DFT results

formula	case	theory	remark	result
single N2 molecule in an interstitial position in low-density (5.53 g/cm³) amorphous InGaZnO4	site next to a void, relaxing at q = 0 to an N2 molecule with no N–metal bonds, Fermi level at the CBM, referenced to gas-phase N2	HSE06 (relaxed in HSE06)	a learned potential made the glass; not checked against measurements; without dispersion; one site in one model	ΔE_f (charge 0) 0.81 eV
one Li interstitial in carbon-doped oxide (SiCOH) with one in four bridges being CH2	q = +1, average of the lowest-energy sites of the cells	r2SCAN	the glass is a bond-switching model	Bader charge on the Li atom 0.92 e; total spin moment of the cell 0 μB
bare Ru(0001) surface	reaction EtSH → C2H5S* + H* (EtSH = ethanethiol), slab cell with a surface area of 1.01 nm²	r2SCAN+rVV10	not checked against measurements	reaction energy to the adsorbed products, relative to the separated reactants -3.37 eV
3C-SiC	Ni_C, charge state +2, Ni relaxed off-center, resembling an interstitial–vacancy pair	r2SCAN	-	Ni self-force constant along the softest principal axis 10.4 eV/Å²; intermediate principal value of the onsite force-constant tensor Φ_ii of the nickel atom 18.3 eV/Å²; on-site spring constant k_max of nickel in the direction of greatest stiffness 18.3 eV/Å²
ferroelectric o-phase (Pca21) Hf0.5Zr0.5O2 (001) layer between two grounded Mo (110) contacts	8 cation planes thick, ordered alloy, bcc Mo strained to fit the film, abrupt single-domain model, polarization counted from cubic fluorite, polarized from bottom to top, with one O vacancy between cation planes 5 and 6 from the bottom, on a site that is fourfold in the bulk, one per 79 Å², neutral cell	r2SCAN+rVV10	not checked against measurements	shortest vacancy–Zr distance after geometry optimization 2.09 Å; shortest vacancy–O distance after geometry optimization 2.36 Å; shortest vacancy–Hf distance after geometry optimization 2.21 Å
samarium-doped Hf0.5Zr0.5O2, monoclinic P21/c polymorph, 6.25% cation-site substitution, 1.56% of O sites vacant as compensation	stress-free, Hf15Zr15Sm2O63 SQS supercell, one configuration	PBEsol	not checked against measurements	total energy difference with respect to the polar Pca2_1 polymorph -40.4 meV per formula unit
adsorbed O2 on Rh(111)	-	optB88-vdW//rev-vdW-DF2	the same calculation in rev-vdW-DF2 missed its lab check; some starts fell apart, so it may be short-lived	binding energy to the surface (negative if bound) -1.73 eV; reaction energy of formation from gaseous H2O and gaseous H2 3.04 eV
zinc blende GaN with Sc on 37.5% of the cation sites	stress-free, one quasi-random Ga30Sc18N48 cell	r2SCAN+rVV10	-	CN_eff(Ga) 4.0; average bond length of Ga 1.964 Å; CN_eff(Sc) 4.0; average bond length of Sc 2.076 Å; CN_eff(N) 3.9; average bond length of N 1.999 Å
amorphous Hf2Si2O5N2	reaction Hf-N + HF → Hf-F + H-N of one molecule with one Hf-N bond, at one 2.21 Å bond picked for a low transition state, with the attacked Hf bonded to 3 O and 4 N, and the leaving N to 2 Si and 2 Hf at angles of 94°, 94° and 142° to the bond	PBE0-D3(BJ) on r2SCAN+rVV10 geometries	the same calculation in r2SCAN+rVV10 missed its lab check on reaction energies; a learned potential made the glass; other bonds change too; the search is unsure in glasses with a metal; the molecule splits at another bond first; the attacked bond doesn't fully break	reaction energy relative to the gas-phase molecule and the pristine glass (negative = exothermic) -1.21 eV
ferroelectric o-phase (Pca21) Hf0.5Zr0.5O2 (111) layer between two grounded Ru (0001) contacts	abrupt monodomain MFM stack, ordered alloy of 6 cation layers, hcp Ru strained to the ferroelectric, 1/2 additional F per terminal cation at the top electrode, P taken relative to cubic fluorite and pointing away from that electrode	PBEsol on r2SCAN+rVV10 geometries	not checked against measurements	internal electric field along the film normal (positive along the polarization) 1.7 MV/cm
reaction Al(N(CH3)2)(EtCp)* → Al(EtCp)* + N(CH3)2* on Al/Ni-terminated NiAl(110)	-	r2SCAN+rVV10//rev-vdW-DF2	the same calculation in rev-vdW-DF2 missed its lab check	activation energy (E_a) relative to the adsorbed reactant state 0.73 eV
adsorbed MoO(C2H5)F3 on Mo(110)	-	rev-vdW-DF2	some starts fell apart, so it may be short-lived	d_C–H of the adsorbed species 1.17 Å; C–C bond distance in the adsorbate 1.52 Å; length of the longest Mo-F bond within the adsorbed species 2.15 Å; d_Mo–O of the adsorbed species 2.13 Å